Calculated properties

According to harmonic transition-state theory on optB88-vdW//rev-vdW-DF2, the reaction CH3CCH2* + O* → CH3CCH* + OH* on W(110) (remark: the same calculation in rev-vdW-DF2 missed its lab check on barriers; a lower path, on which other bonds change too, may exist) has a log10 of the forward rate constant in s⁻¹ (200 °C, per site at unit coverages) of -0.1, a log10 of the forward rate constant in s⁻¹ (300 °C, per site at unit coverages) of 2.3, a log10 of the forward rate constant in s⁻¹ (400 °C, per site at unit coverages) of 3.9 and a log10 of the backward rate constant in s⁻¹ (300 °C, per site at unit coverages) of 1.7.